DFT results

LaNiGa3 [I4mm]
functional: r2SCAN
calculated band-gap energy: 0.0 eV

tetragonal ZrSbH [No. 129]
functional: r2SCAN+rVV10
calculated band-gap energy: 0.0 eV

trigonal LiSr2NI2 [No. 164], tellurium incorporated on the iodine sublattice
functional: the study of a defect (r2SCAN+rVV10, against HSE06's band edges, with one trapped carrier's self-interaction removed)
E_form (mid-gap Fermi level, growth conditions favoring the defect): 1.07 eV
peak position of the acceptor luminescence band: 2.05 eV
defect capture barrier E_b (classical): 2.44 eV

tetragonal PtSi39 [No. 82], element: Pt
functional: PET-MAD, harmonic, on a structure that the potential relaxed and DFT didn't
minimum optical mode frequency at Γ from a machine-learning force field (MLFF, imaginary modes negative): 79 cm-1
highest zone-centre mode wavenumber from an ML force field neglecting LO/TO splitting: 500 cm-1
lowest phonon frequency at cell-doubling wavevectors from a machine-learning potential (negative if imaginary): 70 cm-1
frequency of the most unstable phonon mode with a machine-learned interatomic potential (negative, or 0 if all modes are stable): 0 cm-1
phonon ω_max (MLIP): 500 cm-1
mean phonon frequency ⟨ω⟩ (MLIP): 320 cm-1

hexagonal NaLi2As [No. 194]
functional: r2SCAN
calculated band-gap energy: 0.6 eV

Cs5GdO4 [Pmmn]
functional: r2SCAN
formation energy: -1.8 eV atom⁻¹

Pt/Co1/Re1/Ag1 at −0.8% strain
functional: PBEsol
strain energy of the magnetic and capping layers: 0.844 J/m2

Si: the Si(001) surface with 1 C and 2 O added, structure cc2365
functional: PBEsol
total energy change from the initial state: -0.11 eV